| compound | case | method | result |
|---|---|---|---|
| gas-phase insertion Pt(CH3)3Cp + SiF2 → Pt(SiF2CH3)(CH3)2Cp | - | ωB97X-D3(BJ) | length of the first reactant's platinum–carbon bond undergoing reaction 2.05 angstrom; Mayer bond order of the reacting Pt-C bond in the first reactant 0.94; Hirshfeld partial charge on the Pt atom of the first reactant 0.49 e |
| transition state of the gas-phase protolysis Pt(MeCp)(CH3)2I + HI → Pt(MeCp)(CH3)I2 + CH4 | singlet path, step 1 of 2 | ωB97X-D3(BJ) | distance between the Pt and C atoms whose bond is broken in the reaction 2.23 angstrom; Mayer bond order of the Pt–C bond broken in the reaction 0.62; distance between the H and I atoms whose bond is broken in the reaction 2.13 angstrom; Mayer bond order of the H–I bond broken in the reaction 0.47; r_Pt–I (bond formed during the reaction) 3.75 angstrom; Mayer bond index of the Pt-I bond that the reaction creates 0.08 |